DFT results

With rSCAN, we obtain for the (010) face of lautite (CuAsS) (7.5 Å film) (remark: doubtful: it includes the strain energy of another functional's geometry) a surface energy of 0.47 J/m².

Calculations on NbVO5(010) surface (Cm) (7.5 Å film) with DFT (PBE) yield a surface energy of 0.37 J/m².

With DFT (PBEsol), we obtain for the (010) surface of Hf2TiC3 (Immm) (6.8 Å film) a surface energy of 1.90 J/m².

With r2SCAN meta-GGA, we obtain for VWN2(100) surface (Imm2) (5.7 Å film) (remark: doubtful: it includes the strain energy of another functional's geometry) a surface energy of 2.83 J/m².

With CHGNet 0.3.0 (machine-learned potential), we obtain for hcp Cs(0001) surface (4.4 Å film) a surface energy of 0.01 J/m².

Calculations on NbMo(100) surface (Cmmm) (8.0 Å film) with AM05 (remark: doubtful: it includes the strain energy of another functional's geometry) yield a surface energy of 3.40 J/m².

Calculations on ordered PbS0.6Se0.2Te0.2(11-20) surface (R3m) (8.6 Å film) with DFT (PBEsol) yield a surface energy of 0.34 J/m².

Calculations on Cu3Al(100) surface (Pmmn) (8.5 Å film) with PBEsol+D3(BJ) (remark: doubtful: it includes the strain energy of another functional's geometry) yield a surface energy of 2.34 J/m².

Calculations on CaFCl(11-20) surface (P6_3/mmc) (3.9 Å film) with SevenNet-0 (machine-learned potential) yield a surface energy of 0.37 J/m².

Calculations on the (11-20) surface of Pb2SSe (R-3m) (6.5 Å film) with r2SCAN meta-GGA yield a surface energy of 0.61 J/m².

Calculations on NiCu4(100) surface (C2/m) (10.7 Å film) with EAM (force field) yield a surface energy of 2.32 J/m².

With r2SCAN meta-GGA, we obtain for the (10-10) surface of RuNi (R-3m) (6.0 Å film) (remark: doubtful: it includes the strain energy of another functional's geometry) a surface energy of 2.71 J/m².

With MACE-MPA-0 (machine-learned potential), we obtain for Fe3CoB2(110) surface (Fmm2) (5.4 Å film) a surface energy of 2.76 J/m².

With revTPSS, we obtain for PbSnSe2(11-20) surface (R-3m) (8.5 Å film) (remark: doubtful: it includes the strain energy of another functional's geometry) a surface energy of 0.28 J/m².

With PET-OMat-S (machine-learned potential), we obtain for MoRu(11-20) surface (P-6m2) (5.5 Å film) a surface energy of 2.55 J/m².

Calculations on the (010) surface of TaNb3Ru4 (Cmmm) (6.0 Å film) with DFT (PBE) yield a surface energy of 2.92 J/m².